Formula & Symmetry & Method & Result \\
\hline
Ca₂LaNi₂ & C2/c & DFT (r2SCAN) & modulus of the lanthanum nuclear quadrupole coupling e²Qq/h 45.6 MHz; frequency of the uppermost La NQR line 9.77 MHz; nickel electric field gradient (V_zz) 3.78 ×10²¹ V/m²; EFG asymmetry parameter η at the Ni site 0.43; modulus of the nickel nuclear quadrupole coupling e²Qq/h 14.8 MHz; frequency of the uppermost Ni NQR line 7.62 MHz \\
NbVO4 & P21/c & r2SCAN+U & modulus of the vanadium nuclear quadrupole coupling e²Qq/h 7.99 MHz; frequency of the uppermost V NQR line 1.54 MHz \\
RbKMgCl₄ & I4mm & r2SCAN+rVV10 & modulus of the potassium nuclear quadrupole coupling e²Qq/h 0.702 MHz; frequency of the uppermost K NQR line 0.351 MHz; magnesium electric field gradient (V_zz) -0.36 ×10²¹ V/m²; EFG asymmetry parameter η at the Mg site 0.00; modulus of the magnesium nuclear quadrupole coupling e²Qq/h 1.73 MHz; frequency of the uppermost Mg NQR line 0.519 MHz \\
BaSr₂BiO₆ & P2₁/c & DFT (r2SCAN) & modulus of the strontium nuclear quadrupole coupling e²Qq/h 47.5 MHz; frequency of the uppermost Sr NQR line 7.32 MHz; bismuth electric field gradient (V_zz) -15.4 ×10²¹ V/m²; EFG asymmetry parameter η at the Bi site 0.96; modulus of the bismuth nuclear quadrupole coupling e²Qq/h 157 MHz; frequency of the uppermost Bi NQR line 24.1 MHz \\